Simulation summary

When Mo substituting for Zr in ZrPdAg (P4/nmm) (1 in 8) is calculated with SOGGA, the DOS within ~0.4 eV of E<sub>F</sub> is 0.516 states/eV per atom.
When Sb<sub>P</sub> in HgAsP (R3m) (1 in every 16 substituted) is calculated with rev-vdW-DF2 (remark: doubtful: it includes the strain energy of another functional's geometry), the substitution energy E<sub>sub</sub> is 0.41 eV.
We ran MS0 on C<sub>Ge</sub>[0] in GeSi<sub>3</sub>C (R-3m) (cell size N<sub>atoms</sub> = 40) and found that its DOS within ~0.4 eV of E<sub>F</sub> is 0.077 states/eV per atom.
When the (10-11) surface of Cu6Al (R-3m) (11.2 Å film) is calculated with PBEsol, the surface energy per unit area is 1.49 J/m^2.
We ran PET-OMat-S (machine-learned potential) on Hf<sub>2</sub>TeSe (Pc) and found that its Hill shear modulus is 61.58 GPa, its Young's modulus (Voigt–Reuss–Hill average) is 157.4 GPa, its highest Γ-point phonon frequency of the simulation cell is 217.2 cm^-1, its formation energy referenced to the I41md phases of HfSe and HfTe is 55.18 meV per atom, its Poisson's ratio from the Hill-averaged bulk and shear moduli is 0.278 and its longitudinal wave speed c<sub>L</sub> in a polycrystal is 4.306 km s⁻¹.
We ran r2SCAN on Pt substituting for Rh in CaRh2P2 (I4/mmm) (1 in 10) and found that its substitution energy E<sub>sub</sub> is 0.62 eV.
We ran HSE06 on the (11-20) surface of Li2BaSrSb2 (P-3m1) (4.8 Å film) and found that its surface energy per unit area is 0.56 J/m^2.
We ran r2SCAN on Si<sub>As</sub> (site 5 of 6) in indium aluminum arsenide (In<sub>7</sub>AlAs<sub>8</sub>) (Pmm2) (Si doping level: 6.25%) and found that its a-axis lattice constant is 4.248 Å, its unit-cell parameter b is 8.539 Å, its lattice parameter c is 12.20 Å, its avg. dopant–NN distance (4 neighbors) is 2.590 Å and its ΔV<sub>atom</sub>/V<sub>atom</sub> is -0.195 %.
When the (101) surface of ScHf4Rh5 (P4/mmm) (12.6 Å film) is calculated with HSE12s, the work function φ is 3.56 eV.
We ran LDA on the (10-10) facet of scandium iridium arsenide (Sc<sub>6</sub>IrAs<sub>2</sub>) (P-62m) (thickness t = 19.0 Å) and found that its work function φ is 2.53 eV.
We ran HSE12s on the (100) facet of Zr<sub>6</sub>PdIn intermetallic (I4/mmm) (thickness t = 4.4 Å) and found that its DOS within ~0.2 eV of E<sub>F</sub> is 0.808 states/eV per atom.
When a (001) film of Au4Ag3In2 (about 8 Å thick (on the ordered crystal's own axes)) is calculated with LDA, the work function φ is 4.48 eV.